DFT results

amorphous La2O3/amorphous SiO2 heterostructure, Si atom (bonded to 4 O at 1.62 to 1.63 Å; 5.8 Å into the amorphous SiO2 from the interface) in a stack by PBEsol ΔSCF on HSE06 geometries (remark: atoms' shifts narrowly missed their lab check; one small model of the interface; the frozen core made Si's shifts 12% too large in test molecules) -> core-level Si 2p binding-energy shift (relative to the mean line inside the amorphous SiO2) -0.12 eV, initial-state part of the Si 2p shift (relative to the mean line inside the amorphous SiO2) -0.12 eV, final-state (screening) part of the Si 2p shift (relative to the mean line inside the amorphous SiO2) 0.00 eV
gas-phase dissociative ionization e⁻ + ZnCl(OPh) → ZnCl⁺ + OPh + 2 e⁻ by r2SCAN-D4//ωB97X-D3(BJ) (remark: not checked against measurements) -> thermochemical threshold energy at 0 K 11.88 eV
amorphous indium zinc oxide with an atomic In:Zn ratio of 1:2, Zn atom (bonded to 4 O; 3.80 Å from the defect) at an O vacancy holding one H (charge +1; as H on metal; the missing O was bonded to 2 In and 2 Zn; nearest metals Zn at 1.9 Å, In at 2.1 Å, In at 2.3 Å, Zn at 2.9 Å and Zn at 3.5 Å) by DFT-r2SCAN (remark: such values missed their lab check; a learned potential made the glass) -> quadrupole coupling C_Q of ⁶⁷Zn 19.0 MHz, field-gradient asymmetry η 0.43
Ru_2 on Si(100)-(2×1) fully terminated by H at one H per dimer atom, most stable structure found, including reactions with the surface by rev-vdW-DF2 (remark: the same calculation in r2SCAN+rVV10 missed its lab check; an atom lies within the surface; it reacts with the surface, and a lower structure may well be missing) -> binding energy per atom against isolated adatoms (positive if bound) 0.60 eV, energy per atom relative to the bulk metal 1.81 eV, binding energy per atom against free atoms (positive if bound) 5.35 eV
the gas-phase ion-pair formation e⁻ + GeH2Br2 → GeH2Br⁺ + Br⁻ + e⁻ by r2SCAN-D4//ωB97X-D3(BJ) (remark: not checked against measurements) -> thermochemical threshold energy at 0 K 8.06 eV
SiOCH(CH2N(CH3)2)(CH3) adsorbed on Ni/Si-terminated NiSi(010) (axes b < a < c) by RPBE//rev-vdW-DF2 (remark: the same calculation in rev-vdW-DF2 missed its lab check) -> formation energy (against CH4(g), NH3(g), H2O(g), SiH4(g) and H2(g)) 4.83 eV
the reaction CCHCHCCHO* + O* → CCHCHCCO* + OH* on Rh(211) by optB88-vdW//rev-vdW-DF2 (remark: the same calculation in rev-vdW-DF2 missed its lab check) -> activation barrier from the separately adsorbed reactants 1.53 eV
aqueous cleavage of the In-O bond of In(OH)2(H2O)-OZn(OH)(H2O)2 (a cluster model of an oxide of In, Ga, Zn or Sn, such as IGZO or ITO) by oxalic acid, 3 additional explicit water molecules, 1 M etchant, pathway in which the metal first binds the incoming group by ωB97M-V/SMD//B3LYP-D4 (remark: this method missed its lab check; the metal has fewer neighbors than in many solids, so may react far more easily than its film; the metal may hold too few waters; ωB97M-V's barriers on metals are below measured ones; forms with a further bridge, which can be much lower, were left out) -> gas-phase electronic part of the Gibbs energy barrier at 25 °C 41.2 kJ/mol, continuum solvation part of the Gibbs energy barrier at 25 °C 12.9 kJ/mol, zero-point part of the Gibbs energy barrier at 25 °C -8.1 kJ/mol, thermal enthalpy part of the Gibbs energy barrier at 25 °C 0.8 kJ/mol, entropic (-TΔS) part of the Gibbs energy barrier at 25 °C -3.3 kJ/mol
Al (aluminum) [Fm-3m, cubic], pair of substitutional molybdenum (replacing aluminum) and interstitial oxygen atoms, 108-site cell, 2.19 Å separation, no common host neighbours, O with 3 Al neighbours by DFT-r2SCAN -> shortest O-Al distance 1.81 Å
beta-gallia [C2/m, monoclinic], As_O defect, at the O site with 3 Ga neighbors (average distance 1.87 Å), spin moment 0 μB in the +1 charge state and 1 μB in the 0 charge state, with the 0 charge state in a metastable structure by r2SCAN + one-dimensional multiphonon theory with HSE06 coupling (remark: one charge is never the lowest (negative U); from an extrapolated curve; other routes probably dominate; such values missed their lab check badly, and real capture can be far faster) -> direct multiphonon capture cross-section at 300 K (electron capture at charge +1) 6.1e-20 cm²
Mg-doped antipolar orthorhombic Pbca ZrO2 with 3.12% Mg on the cation sites and 1.56% charge-compensating O vacancies on the O sites, Zr31MgO63 SQS supercell, one configuration, matched to the polar phase's (111) plane at -2% biaxial strain, own lowest-energy orientation by DFT (LDA) (remark: not checked against measurements) -> energy relative to the polar Pca21 film -16.7 meV per formula unit
methylated amorphous SiO2 (a model of SiOCH), with 2.8 Si-CH3 and 1.4 OH per nm², reaction O-H* + Ta(NtBu)(NMe2)3 → O-Ta(NHtBu)(NMe2)3* (Ta(NtBu)(NMe2)3 = (tert-butylimido)tris(dimethylamido)tantalum), 1.45 nm² cell by rev-vdW-DF2//r2SCAN+rVV10 (remark: r2SCAN+rVV10 missed its lab check on barriers; one patch of a glass that a learned potential made; the slab may have a lower form) -> activation barrier (from the adsorbed state) 0.18 eV, transition-state energy (relative to the separated reactants) -0.72 eV
a-InGaZnO4 (cooling rate 3 K/ps), H atom (neighbours Zn at 1.81 Å (which has 4 O), Zn at 1.94 Å (4 O); nearest O at 2.32 and 2.58 Å) with the most spin in its sphere at interstitial H (charge 0; as H on metal; nearest metals Zn at 1.8 Å, Zn at 1.9 Å, Ga at 2.5 Å, Zn at 2.8 Å and Ga at 3.2 Å) by HSE06 on r2SCAN geometries (remark: a learned potential made the glass; the structure isn't a minimum in HSE06; this form is never the stable one in HSE06) -> net s spin on the atom (in its PAW sphere) 0.229 electrons
Si at the coincidence interface of Al(111) with Ti-terminated TiN(111), one solute atom per 0.90 nm², matched at 13:12 surface cells, rotated by 16.1°, TiN strained by -1.7% and -1.7% by RPBE (remark: the same calculation in r2SCAN missed its lab check; an idealized interface, with no sites tried inside the TiN; the fracture surfaces are metastable; the conductor would break within itself first) -> Rice-Wang change in the work of separation per solute atom (negative if embrittling) (solute on the Al fracture surface) 0.31 eV
bare NiAl(110), C atom (bonded to 3 H and C) of intact adsorbed EtOH, coverage 1.08 per nm² by r2SCAN on r2SCAN+rVV10 geometries -> Bader charge of C (ground state) 0.05 e
(410)[001] symmetric tilt CSL boundary (Σ = 17) in B1-phase TiN by DFT-PBEsol (remark: not checked against measurements) -> grain boundary energy 2.248 J/m²